Calculated properties

When Re3FeCo4 [I4/mmm] is calculated with LDA (VWN), the magnetic moment is 0.00 μB per atom.

When scheelite gadolinium arsenate is calculated with r²SCAN, the magnetic moment is 1.17 μB per atom.

We ran GGA-PBEsol on LiNi5 [R32] and found that its magnetic moment is 0.44 μB per atom.

When ScCr2AlO6 [R3] (under uniaxial strain of +1.6% in the [0001] direction) is calculated with HSE, the magnetic moment is 0.60 μB per atom.

We ran vdW-DF-cx on CrAl4 [I4/m] (AFM, alternating (110) planes) and found that its magnetic moment is 0.00 μB per atom.

When FeCoNi6B4 [Amm2] (pressurized to 12 GPa) is calculated with optB88-vdW, the magnetic moment is 0.21 μB per atom.

We ran GGA-PBEsol on ZnNi3 [I4/mmm] and found that its magnetic moment is 0.28 μB per atom.

We ran HSE12s on NiPt2Cu3 [Pmmm] and found that its magnetic moment is 0.29 μB per atom.